Simulation summary

isolated slab with 6 metal-atom layers built from bulk ferroelectric Pca21 ZrO₂ in the (001) orientation, P ∥ c, 1×2 supercell of area 53 Å², 2 OH⁻/H⁺ adsorbate pairs on the +/− polar faces, 1 Ca on Zr sites plus 1 V_O, dopants in the first cation layer at the + face by r2SCAN+rVV10 (remark: not checked against measurements; the doped film is only metastable) => mean effective coordination number of Ca 5.0, mean bond length of Ca 2.386 Å, mean Bader charge of Ca 1.64 e, shortest distance from Ca to O vacancy 2.18 Å, mean change in the bond vectors far from the dopants 0.02 Å